Formula; Case; Method; Remark; VBM depth below vacuum [eV]
BiSbTe3; two-dimensional (2D) nanosheet, biaxial strain ε_∥ = +0.8%; PBE+rVV10L; -; 5.2
GeS; sheet, -1.5% biaxial strain in its plane; GGA-PBE; -; 4.9
SnZrS4; two-dimensional (2D) nanosheet; WC; -; 6.5
As2Sb2S3Te2Se; two-dimensional (2D) nanosheet; AM05; doubtful; 4.8
W2Se3S; two-dimensional (2D) nanosheet, biaxial strain ε_∥ = +2%; r²SCAN; -; 5.5
WSSe; two-dimensional (2D) nanosheet, biaxial strain ε_∥ = +1%; GGA-PBE; doubtful; 5.7
zirconium nitride bromide (ZrNBr); two-dimensional (2D) nanosheet, biaxial strain ε_∥ = +1%; HSE06@PBE; -; 7.0
AuHO2; two-dimensional (2D) nanosheet; PBEsol+D4; doubtful; 6.4
Ge2MoCrTe6; two-dimensional (2D) nanosheet, uniaxial strain ε_yy = +2%, y in-plane and ⊥ shortest lattice vector; PW91; -; 5.1
In2Hg2O5; two-dimensional (2D) nanosheet; GGA-PBEsol; -; 7.4
tetrafluorosilane (SiF4); two-dimensional (2D) nanosheet; r2SCAN+SOC; -; 11.2
CdSeMoO6; two-dimensional (2D) nanosheet, biaxial strain ε_∥ = +3%; WC; -; 8.3
SnSb2Se2Te2; sheet; r²SCAN; doubtful; 4.7
BiSb3Se6; two-dimensional (2D) nanosheet; WC; -; 5.7
GaInSSe; two-dimensional (2D) nanosheet, biaxial strain ε_∥ = -1%; PBE0@PBE; -; 6.9
GeSe; sheet; r²SCAN; -; 4.3
WMoS4; sheet; HSEsol; -; 6.3
TiSeTe; two-dimensional (2D) nanosheet; GGA-PBE; doubtful; 5.3
indium(II) telluride (InTe); two-dimensional (2D) nanosheet; HSE06@PBE; -; 5.8
MoWO6; two-dimensional (2D) nanosheet; GGA-PBEsol; doubtful; 8.6
stannous oxide (SnO); two-dimensional (2D) nanosheet, biaxial strain ε_∥ = -1.6%; GGA-PBE; -; 5.4
GaSe; sheet; GGA-PBEsol; -; 5.9
PtSn2S2Se4; two-dimensional (2D) nanosheet; optB86b-vdW; -; 5.8
ZrHf3Se8; two-dimensional (2D) nanosheet, biaxial strain ε_∥ = +1.5%; PBE0@PBE; -; 6.6